First-principles data

Calculations on neutral interstitial F (F_{i}) in cubic manganese dioxide (Fd-3m) (24-site supercell) with LDA (remark: not the ground state) yield a cell spin magnetic moment of 23 Bohr magnetons and a maximum site-projected spin moment of 3.020 Bohr magnetons.
With HSEsol, we obtain for the neutral Zn self-interstitial (Zn_{i}) in tetragonal Cr4ZnGaS8 (I-4m2) (28-site supercell) a cell spin magnetic moment of 25.78 Bohr magnetons and a maximum site-projected spin moment of 3.427 Bohr magnetons.
With rVV10, we obtain for As-site Ge (GeAs) (site 1 of 2) in orthorhombic Ga5As3Se3 (Pmm2) (1 out of 12) (remark: doubtful) a cell spin magnetic moment of 0.443 Bohr magnetons and a maximum site-projected spin moment of 0.064 Bohr magnetons.
With AM05+U, we obtain for Ni-site Fe (FeNi) (site 1 of 2) in monoclinic Ni3Se4O10Cl2 (C2/m) (11.1% Fe substitution) (remark: not the ground state) a cell spin magnetic moment of 20 Bohr magnetons and a maximum site-projected spin moment of 3.753 Bohr magnetons.
With PBEsol, we obtain for Ag-site Cd (CdAg) in cubic SrCaAgBi (F-43m) (1 out of 8) (remark: doubtful) a cell spin magnetic moment of 0.185 Bohr magnetons and a maximum site-projected spin moment of 0.024 Bohr magnetons.
With PBEsol, we obtain for neutral Mn on the Sn site (MnSn) in trigonal Ba3MnSn2O9 (P-3m1) (30-site supercell) a cell spin magnetic moment of 9 Bohr magnetons and a maximum site-projected spin moment of 2.527 Bohr magnetons.
Calculations on a neutral Cu-on-Se antisite in CuMn2InSe4 (I-42m) (32-atom cell) with PBEsol (remark: doubtful) yield a cell spin magnetic moment of 0.333 Bohr magnetons and a maximum site-projected spin moment of 4.091 Bohr magnetons.
Calculations on a neutral Ge vacancy in Sn2GeSi5 (Cmm2) (32-atom cell) with PBEsol (remark: doubtful: the moment doesn't fit the electron count, so bands are partly filled on this k-mesh) yield a cell spin magnetic moment of 0.649 Bohr magnetons and a maximum site-projected spin moment of 0.052 Bohr magnetons.
With MS1, we obtain for a neutral In vacancy (next to 4 P) in In2Al6P5As3 (P3m1) (64-atom cell) (remark: doubtful) a cell spin magnetic moment of 1.069 Bohr magnetons.
Calculations on O-site N (NO) (5-fold site) in tetragonal Ba2CuWO6 (I4/mmm) (1 out of 24) with r2SCAN yield a cell spin magnetic moment of 4.994 Bohr magnetons and a maximum site-projected spin moment of 0.797 Bohr magnetons.
Calculations on Sn-site Zn (ZnSn) in cubic barium stannate (1 out of 8) with r2SCAN yield a cell spin magnetic moment of 2 Bohr magnetons and a maximum site-projected spin moment of 0.169 Bohr magnetons.
Calculations on a neutral Sb vacancy (VSb) (next to 1 Al and 3 In) in triclinic ordered In0.75Al0.25As0.5Sb0.5 (P1) (32-site supercell) with r2SCAN yield a cell spin magnetic moment of 1 Bohr magnetons and a maximum site-projected spin moment of 0.176 Bohr magnetons.
Calculations on neutral Nb on the Hf site (NbHf) in tetragonal AlHfNbO6 (P4_2nm) (36-site supercell) with HLE17 yield a cell spin magnetic moment of 0.995 Bohr magnetons and a maximum site-projected spin moment of 0.488 Bohr magnetons.
Calculations on Ti-site Mg (MgTi) in Ruddlesden–Popper Sr3Ti2O7 (I4/mmm) (1 out of 8) with PBEsol (remark: doubtful: the moment doesn't fit the electron count, so bands are partly filled on this k-mesh) yield a cell spin magnetic moment of 1.719 Bohr magnetons and a maximum site-projected spin moment of 0.173 Bohr magnetons.
Calculations on vanadium-site Ti (Ti_{V}) (site 2 of 2) in orthorhombic HfV2MoO10 (Pmn2_1) (1 out of 4) with PBEsol+U (remark: doubtful) yield a cell spin magnetic moment of 0.996 Bohr magnetons.
With PBEsol, we obtain for W-site Ta (TaW) in monoclinic Mg3WO6 (P2_1/c) (1 out of 4) (remark: doubtful: the moment doesn't fit the electron count, so bands are partly filled on this k-mesh) a cell spin magnetic moment of 0.688 Bohr magnetons and a maximum site-projected spin moment of 0.113 Bohr magnetons.
With r2SCAN+rVV10, we obtain for In-site Cd (CdIn) (site 2 of 2) in monoclinic TlIn4I5 (C2/m) (1 out of 12) a cell spin magnetic moment of 1 Bohr magnetons and a maximum site-projected spin moment of 0.447 Bohr magnetons.
With r2SCAN+rVV10, we obtain for O-site F (F_{O}) (next to 2 V) in melilite-type K2CoV2O7 (1 out of 14) a cell spin magnetic moment of 7 Bohr magnetons and a maximum site-projected spin moment of 2.492 Bohr magnetons.
Calculations on a neutral O vacancy (next to 1 Ni and 2 Te) in NiTe2V2O10 (P-1) (30-atom cell) with PBEsol yield a cell spin magnetic moment of 4.002 Bohr magnetons and a maximum site-projected spin moment of 1.455 Bohr magnetons.
Calculations on Se-site S (SSe) (4-fold site) in monoclinic CaCr2Se4 (P2/m) (1 out of 16) with TASK yield a cell spin magnetic moment of 24 Bohr magnetons and a maximum site-projected spin moment of 3.183 Bohr magnetons.
With LDA, we obtain for a neutral Se-on-Pb antisite (site 3 of 7) in Pb7S4Se3 (P1) (28-atom cell) (remark: doubtful) a cell spin magnetic moment of 0.167 Bohr magnetons and a maximum site-projected spin moment of 0.094 Bohr magnetons.
With r2SCAN+D3(BJ)-ATM, we obtain for In substituting for Si in MgSiO3 post-perovskite (Cmcm) (1 in 12) a cell spin magnetic moment of 0.968 Bohr magnetons and a maximum site-projected spin moment of 0.050 Bohr magnetons.
Calculations on Se-site P (PSe) in triclinic CoSeBr (P-1) (1 out of 12) with r2SCAN yield a cell spin magnetic moment of 1 Bohr magnetons and a maximum site-projected spin moment of 0.458 Bohr magnetons.
With r2SCAN+rVV10, we obtain for trigonal In7NiSe8 (P3m1) (short dopant–dopant distance) a cell spin magnetic moment of 4 Bohr magnetons and a maximum site-projected spin moment of 1.408 Bohr magnetons.
Calculations on Se-site As (AsSe) in rhombohedral Ba3SeF3 (R-3) (1 out of 4) with LDA yield a cell spin magnetic moment of 0.978 Bohr magnetons and a maximum site-projected spin moment of 0.102 Bohr magnetons.
Calculations on N substituting for O (site 1 of 3) in WO3 (Pbcm) (1 in 24) with r2SCAN yield a cell spin magnetic moment of 1 Bohr magnetons and a maximum site-projected spin moment of 0.642 Bohr magnetons.
Calculations on Ni-site Se (SeNi) in hexagonal barium nickelate (P6_3mc) (1 out of 6) with PBEsol+SOC yield a cell spin magnetic moment of 1.998 Bohr magnetons, a maximum site-projected spin moment of 1.388 Bohr magnetons and a largest single-atom μ_orb (magnitude) of 0.094 Bohr magnetons.
With r2SCAN, we obtain for F substituting for O (2-fold site) in BaO8Cl2 (Fddd) (1 in 32) a cell spin magnetic moment of 1 Bohr magnetons and a maximum site-projected spin moment of 0.314 Bohr magnetons.
Calculations on neutral P on the S site (PS) in a sheet of Ag2CdP2S6 (33-site supercell) with r2SCAN yield a cell spin magnetic moment of 1 Bohr magnetons and a maximum site-projected spin moment of 0.337 Bohr magnetons.
With LDA+U, we obtain for Fe substituting for S in SO3 (P21/c) (1 in 8) a cell spin magnetic moment of 2 Bohr magnetons and a maximum site-projected spin moment of 1.610 Bohr magnetons.
Calculations on the neutral Li self-interstitial (Li_{i}) in monoclinic Li2MnTeO6 (C2) (30-site supercell) with PBEsol yield a cell spin magnetic moment of 8 Bohr magnetons and a maximum site-projected spin moment of 2.321 Bohr magnetons.
Calculations on C-site N (NC) (3-fold site) in monoclinic ZnC4H4O4 (C2) (1 out of 16) with r2SCAN+D4 yield a cell spin magnetic moment of 1 Bohr magnetons and a maximum site-projected spin moment of 0.344 Bohr magnetons.